Task: estimate the HSE result for In₄PAsSb₂ (Amm2).
Answer: formation energy -0.25 eV per atom

Task: estimate the rev-vdW-DF2 result for Ag₅Sn (R32).
Answer: density of states within about 0.4 eV of the Fermi level 0.281 states/eV per atom

Q: What does GGA-PBEsol give for a (11-20) film of Ba₂MgAu₆Al (roughly 10 angstroms thick, using the ordered phase's crystallographic axes, outermost gold atoms replaced by silver)?
A: The theoretical band gap is 0.00 eV.

Q: What does LDA give for Ca_La in MgLa₂Si₂ (P4/mbm) (1 out of 12) (remark: doubtful: it includes the strain energy of another functional's geometry)?
A: The substitution energy is 0.51 eV.